Simulation summary

Task: estimate the PBE+D3(BJ) result for trigonal Ga₂TeSe (P3m1) (P3m1 site ordering, fraction of unlike pairs = 17%).
Answer: V/N 27.1 Å³/atom

Task: estimate the WC result for cubic Ca₃In (Fm3̄m) (under biaxial strain of +2% in the (001) plane).
Answer: V/N 31.5 Å³/atom

Task: estimate the rigid-ion Morse (force field) result for Mg4Zn3O7 (R3m).
Answer: V/N 9.3 Å³/atom

Q: What does vdW-DF-C09 give for trigonal MgZnO₂ (P3m1) (under biaxial strain of +3% in the (0001) plane) (remark: doubtful: it relaxed to a cell whose proportions differ from the given one's by over 8%)?
A: The V/N is 10.9 Å³/atom.

Task: estimate the GGA-PBE result for tetragonal SbGa₂N₂As (I4̄m2).
Answer: V/N 17.8 Å³/atom

Q: What does GGA-PBEsol give for monoclinic RuCoSi (Pm)?
A: The V/N is 11.7 Å³/atom.

Q: What does PET-MAD-S 1.6 (machine-learned potential) give for monoclinic WMo₂N₃ (C2/m) (C2/m site ordering, fraction of unlike pairs = 50%)?
A: The V/N is 10.0 Å³/atom.

Task: estimate the r²SCAN result for WTiS4 (Imma) (at 15 GPa).
Answer: V/N 15.9 Å³/atom